Calculations on Mg1 Mn7 in No. 229 with r²SCAN yield a formation energy from the elements of 0.04 eV atom⁻¹.
With r2SCAN+U, we obtain for La1 O6 Ti3 in No. 2 a formation energy from the elements of -3.32 eV atom⁻¹.
Calculations on Ge3 In2 N4 in No. 11 with r²SCAN yield a formation energy from the elements of -0.07 eV atom⁻¹.
With r2SCAN+rVV10, we obtain for defect chalcopyrite ZnGa2Te4 a formation energy from the elements of -0.45 eV atom⁻¹.
Calculations on O5 P1 Sc1 V1 in No. 15 with r2SCAN+U yield a formation energy from the elements of -2.96 eV atom⁻¹.
With r²SCAN, we obtain for Ag2 Ir1 O6 W1 in No. 2 a formation energy from the elements of -1.22 eV atom⁻¹.
With r²SCAN, we obtain for CsPt2In in C2/c a formation energy from the elements of -0.13 eV atom⁻¹.
Calculations on Cd2 Ga3 P3 Se2 in No. 36 (spin-paired calculation) with r2SCAN+rVV10 yield a formation energy from the elements of -0.55 eV atom⁻¹.
Calculations on Ir1 Li2 Se5 Te1 in No. 14 with r²SCAN yield a formation energy from the elements of -0.57 eV atom⁻¹.
Calculations on Al1 Hg1 Sb3 Si1 in No. 6 with r2SCAN+rVV10 yield a formation energy from the elements of -0.03 eV atom⁻¹.
With r2SCAN+rVV10, we obtain for CaYPTe in R3m a formation energy from the elements of -1.79 eV atom⁻¹.
Calculations on C1 O3 S1 Zn2 in No. 3 with r2SCAN+rVV10 yield a formation energy from the elements of -1.39 eV atom⁻¹.